Calculated properties

When Rb3MnO3 (rubidium manganese oxide) (P21/c) is calculated with r2SCAN+U, the magnetic moment per atom is 0.00 μB per atom.
When VSbO2 (C2/m) is calculated with r2SCAN+U, the magnetic moment per atom is 0.54 μB per atom.
We ran r2SCAN on intermetallic HfTi4Nb (P21/m) and found that its magnetic moment per atom is 0.00 μB per atom.
We ran r2SCAN on CuMg2IrO6 (copper magnesium iridium oxide) (P21/c) and found that its magnetic moment per atom is 0.00 μB per atom.